| compound | space group | system | theory | mean bond length at the Li site for 4-fold coordination [angstrom] |
|---|---|---|---|---|
| triclinic LiCuSiS$_3$ | #1 | 2/2 SL | PBEsol | 2.375 |